DFT results

Sc<sub>2</sub>Sb<sub>2</sub>Se<sub>3</sub>Te<sub>3</sub> [Pm], at 4 gigapascals by HSEsol -> calculated band gap 0.5 eV